{"formula": "ordered MgSe0.25S0.25Te0.5", "sg": "No. 39", "xc": "r2SCAN meta-GGA", "bulk elastic modulus [GPa]": 46}
{"formula": "RuAu6Al", "sg": "No. 123", "xc": "DFT (PBEsol)", "maximum atom-resolved spin moment [μB]": 0.367}
{"formula": "PtZr3S6Se2", "sg": "No. 166", "case": "under uniaxial strain of -0.8% in the [0001] direction", "xc": "DFT (PBEsol)", "remark": "doubtful: the gap is so narrow that the bands may be crossed or inverted", "calculated lowest direct bandgap [eV]": 0.237}
{"formula": "CrVHfN3", "sg": "No. 156", "xc": "DFT (PBEsol)", "C13 [GPa]": 176.4, "C33 [GPa]": 420.5, "C44 [GPa]": 172.7, "maximum atom-resolved spin moment [μB]": 2.043, "Poisson's ratio (Hill)": 0.256, "aggregate compressional wave velocity VP [km s⁻¹]": 7.165}
{"formula": "HfTiCoSi2", "sg": "No. 119", "xc": "MACE-MPA-0 (machine-learned potential)", "Hill-averaged shear modulus GH [GPa]": 29.74, "isotropic Young's modulus in the Voigt–Reuss–Hill (VRH) scheme [GPa]": 83.61, "C11 [GPa]": 165.1, "C12 [GPa]": 147.1, "C13 [GPa]": 119.5, "C33 [GPa]": 233.2}
{"formula": "AgInAl2O4", "sg": "No. 187", "xc": "DFT (PBEsol)", "enthalpy of formation [eV atom⁻¹]": -2.13}
{"formula": "NaCu2InTiSe4", "sg": "No. 111", "case": "in the unit cell of Cu2AgInTiSe4", "xc": "vdW-DF-cx", "calculated bandgap [eV]": 1.28}
{"formula": "CuHf", "sg": "No. 221", "xc": "r2SCAN meta-GGA", "bulk elastic modulus [GPa]": 139}